DFT results

[r2SCAN+rVV10] amorphous SnO2, reaction Sn-O + HCl → Sn-Cl + H-O of one molecule with one Sn-O bond, at one 2.07 Å bond picked as typical, with the attacked Sn bonded to 5 O, and the leaving O to 3 Sn at angles of 113° and 128° to the bond, in the product (remark: a learned potential made the glass; other bonds change too; the molecule falls apart with no barrier; the attacked bond doesn't fully break): net Bader charge of the tin atom under attack = 2.45 e, leaving O Bader charge = -1.32 e, atoms-in-molecules (AIM) net charge of the molecule's chlorine = -0.58 e, partial charge (Bader) on the transferred H = 0.65 e